Calculated properties

Formula & Symmetry & Case & Theory & Remark & Substitutional energy [eV] \\
\hline
chalcopyrite ZnGeAs$_2$ & - & point defect $\mathrm{Rh_{Zn}}$, 1-in-8 replacement & DFT (PBEsol) & doubtful & 0.7 \\
cubic Lu$_2$Ge$_2$O$_7$ & - & point defect $\mathrm{Al_{Ge}}$, 1-in-8 replacement & BEEF-vdW & doubtful: it includes the strain energy of another functional's geometry & -1.7 \\
cubic ScTaAl$_4$ & F$\bar{4}$3m & point defect $\mathrm{La_{Sc}}$, 1-in-4 replacement & MS1 & doubtful: it includes the strain energy of another functional's geometry & 1.1 \\
tetragonal TiMnRh$_2$ & P4/mmm & point defect $\mathrm{Ni_{Mn}}$, 1-in-8 replacement & PET-OMat-S (machine-learned potential) & - & 0.5 \\
trigonal Pt$_3$Bi$_4$Te$_2$ & P31m & point defect $\mathrm{Br_{Te}}$, 1-in-6 replacement & HSE06 hybrid DFT & - & 0.4 \\
monoclinic SiS$_2$ & P2$_1$/c & point defect $\mathrm{Sb_{Si}}$, 1-in-12 replacement & SevenNet-0+D3(BJ) (machine-learned potential) & - & 1.9 \\
orthorhombic In$_4$Al$_3$Sb$_7$ & Imm2 & point defect $\mathrm{Hg_{In}}$ (site 2 of 2), 1-in-8 replacement & PET-OMAD-S (machine-learned potential) & - & 0.7 \\
RuAl2 & I4/mmm & Rh substituting for Al, 1 in 18 & mBEEF & - & 0.5 \\
orthorhombic LaCuNiGe$_2$ & Cmme & point defect $\mathrm{Si_{Ge}}$ (5-fold site), 1-in-12 replacement & HSE06 hybrid DFT & - & 0.1 \\
orthorhombic Ge$_3$Si$_3$C$_4$ & Imm2 & point defect $\mathrm{P_{Ge}}$ (site 1 of 3), 1-in-15 replacement & HSE06 hybrid DFT & - & 0.9 \\
hexagonal Ni$_2$Si$_3$ & P6$_3$/mmc & point defect $\mathrm{Al_{Ni}}$, 1-in-12 replacement & vdW-DF2 & doubtful: it includes the strain energy of another functional's geometry & 1.4 \\
tetragonal RbBC$_4$N$_4$ & I4$_1$/a & point defect $\mathrm{Si_{B}}$, 1-in-4 replacement & PET-OMat-S (machine-learned potential) & - & 1.8 \\